Simulation summary

Mn3Fe [Pmmm] by DFT-r2SCAN → bulk modulus 83 GPa